DFT results

wurtzite ZnO in P63mc, #186, Al(Zn)-Vac(Zn), charge +1, spin 1, about Cs symmetry, nucleus: O with 3 Zn at 1.89 to 1.91 Å, 3.47 Å from the atom with the most spin; r²SCAN on HSE06 geometries; electric quadrupole interaction constant eQV_zz/h of O-17 1.33 MHz; spin density integrated over the atom's Voronoi cell 0.137 electrons
sinoite (Si2N2O), F(O)-Vac(N), charge +1, spin 1/2, about C1 symmetry, nucleus: O with 2 Si at 1.61 to 1.63 Å, 1.61 Å from the atom with the most spin; r²SCAN on HSE06 geometries (remark: this charge is never the stable one); electric quadrupole interaction constant eQV_zz/h of O-17 -5.00 MHz; spin density integrated over the atom's Voronoi cell 0.037 electrons
monoclinic ZrO2 in P21/c, #14, O(i) center, charge +1, spin 1/2, about C1 symmetry, nucleus: O with 1 O at 1.36 Å and 3 Zr at 2.19 to 2.79 Å, part of the defect and with the most spin; PBEsol on HSE06 geometries (remark: this charge is never the stable one; the sign means little, as η is near 1); electric quadrupole interaction constant eQV_zz/h of O-17 12.4 MHz
α-Al2O3 in R-3c, interstitial Al, charge 0, spin 1/2, about C3 symmetry, nucleus: O with 4 Al at 1.83 to 2.02 Å, 3.67 Å from the atom with the most spin, mean of 3 alike; r²SCAN on HSE06 geometries (remark: the state is in doubt); electric quadrupole interaction constant eQV_zz/h of O-17 1.93 MHz; spin density integrated over the atom's Voronoi cell 0.003 electrons
alpha-quartz SiO2, Vac(Si) center, charge -1, spin 1/2, about C1 symmetry, nucleus: O with 1 Si at 1.64 Å, with the most spin; r²SCAN on HSE06 geometries (remark: this charge is never the stable one); electric quadrupole interaction constant eQV_zz/h of O-17 -13.3 MHz; spin density integrated over the atom's Voronoi cell 0.814 electrons
monoclinic HfO2 in P21/c, Ni on Hf's site, charge +1, spin 1/2, about C1 symmetry, nucleus: O with 1 Ni at 1.87 Å and 3 Hf at 2.18 to 2.31 Å, 3.82 Å from the atom with the most spin; r²SCAN on HSE06 geometries (remark: a lower, rearranged state exists; the ground state is unsure); electric quadrupole interaction constant eQV_zz/h of O-17 -7.22 MHz; spin density integrated over the atom's Voronoi cell -0.014 electrons
bixbyite In2O3, S(O) center, charge +3, spin 1/2, about C1 symmetry, nucleus: O with 4 In at 2.07 to 2.31 Å, 3.26 Å from the atom with the most spin; r²SCAN on HSE06 geometries (remark: this charge is never the stable one); electric quadrupole interaction constant eQV_zz/h of O-17 -1.81 MHz; spin density integrated over the atom's Voronoi cell 0.057 electrons
Ga1 In1 O4 Zn1 in P2/m, #10, Re(Ga) center, Ga and Zn ordered in rows, charge +3, spin 1/2, about Cs symmetry, nucleus: O with 1 Re at 1.79 Å, 1 Ga at 2.07 Å and 1 Zn at 2.22 Å, 1.79 Å from the atom with the most spin, mean of 2 alike; r²SCAN on HSE06 geometries; electric quadrupole interaction constant eQV_zz/h of O-17 3.29 MHz; spin density integrated over the atom's Voronoi cell 0.028 electrons
β-Ga2O3 in C2/m, #12, C(O)-C(O), charge -1, spin 1/2, on the O site with 3 Ga at a mean 1.87 Å and the O site with 3 Ga at a mean 1.87 Å, about C2h symmetry, nucleus: O with 4 Ga at 1.86 to 2.25 Å, 2.8 Å from the atom with the most spin, mean of 4 alike; r²SCAN on HSE06 geometries; electric quadrupole interaction constant eQV_zz/h of O-17 3.15 MHz; spin density integrated over the atom's Voronoi cell 0.007 electrons
HfZrO4 in Pc, Ga on Hf's site, polar orthorhombic phase, Hf and Zr in alternate (001) planes, charge 0, spin 1/2, about C1 symmetry, nucleus: O with 1 Ga at 2.03 Å, 1 Hf at 2.36 Å and 1 Zr at 2.36 Å, with the most spin; r²SCAN on HSE06 geometries (remark: a lower, rearranged state exists); electric quadrupole interaction constant eQV_zz/h of O-17 -11.3 MHz; spin density integrated over the atom's Voronoi cell 0.738 electrons
rutile TiO2 in P42/mnm, #136, Vac(O) center, charge 0, spin 1, about C1 symmetry, nucleus: O with 3 Ti at 1.88 to 1.98 Å, 5.8 Å from the atom with the most spin; PBEsol on HSE06 geometries (remark: the sign means little, as η is near 1); electric quadrupole interaction constant eQV_zz/h of O-17 0.82 MHz
rutile SnO2, Fe(Sn) center, charge +1, spin 3/2, about D2h symmetry, nucleus: O with 1 Fe at 1.90 Å and 2 Sn at 2.12 to 2.15 Å, 1.9 Å from the atom with the most spin, mean of 4 alike; r²SCAN on HSE06 geometries (remark: the ground state is unsure); electric quadrupole interaction constant eQV_zz/h of O-17 6.86 MHz; spin density integrated over the atom's Voronoi cell 0.052 electrons
O4 Si1 Zr1 in I41/amd, #141, Vac(O) center, charge -1, spin 1/2, about Cs symmetry, nucleus: O with 1 Si at 1.61 Å and 2 Zr at 2.20 to 2.21 Å, 2.21 Å from the atom with the most spin, mean of 2 alike; r²SCAN on HSE06 geometries (remark: the sign means little, as η is near 1); electric quadrupole interaction constant eQV_zz/h of O-17 -2.62 MHz
tetragonal SrTiO3, Vac(Sr) center, charge -1, spin 1/2, about C1 symmetry, nucleus: O with 2 Ti at 1.88 to 2.07 Å and 2 Sr at 2.65 to 2.71 Å, 2.74 Å from the atom with the most spin, mean of 2 alike; PBEsol on HSE06 geometries (remark: this charge is never the stable one; some of the distortion may be the host's own; the sign means little, as η is near 1); electric quadrupole interaction constant eQV_zz/h of O-17 -0.73 MHz
Hf1 O4 Si1 in I41/amd, #141, Vac(O) center, charge -1, spin 1/2, about Cs symmetry, nucleus: O with 1 Si at 1.69 Å and 2 Hf at 2.09 to 2.23 Å, 3.94 Å from the atom with the most spin, mean of 2 alike; r²SCAN on HSE06 geometries (remark: this charge is never the stable one; the sign means little, as η is near 1); electric quadrupole interaction constant eQV_zz/h of O-17 2.61 MHz
Mg1 O1 in Fm-3m, #225, P(O) center, charge +1, spin 1, about D3d symmetry, nucleus: O with 6 Mg at 2.10 to 2.16 Å, 2.96 Å from the atom with the most spin, mean of 6 alike; r²SCAN on HSE06 geometries; electric quadrupole interaction constant eQV_zz/h of O-17 0.96 MHz; spin density integrated over the atom's Voronoi cell 0.081 electrons